SiHCl on the (100) surface of rhodium by rev-vdW-DF2 → d$_{min}$(Si–Rh), adsorbate Si to surface Rh 2.28 Å, d$_{min}$(Cl–Rh), adsorbate Cl to surface Rh 2.53 Å, intramolecular Si–H bond length of the adsorbed species 1.50 Å, intramolecular Si–Cl bond length of the adsorbed species 2.28 Å
Si$_{2}$H$_{6}$ on the Si-terminated RhSi(011) surface (MnP type, axes b < a < c) with a precoverage of 10.1 F per nm², supercell area of 1.58 nm² by rev-vdW-DF2 (remark: the surface itself rearranges; an adsorbed state may be short-lived; the layer has a lower arrangement that the search missed; may include a further rebuilding of the surface) → d$_{min}$(Si–Rh), adsorbate Si to surface Rh 2.51 Å, d$_{min}$(H–Rh), adsorbate H to surface Rh 1.64 Å, maximum Si-H bond length within the adsorbate 1.74 Å, Si-Si bond length of the adsorbed species 2.37 Å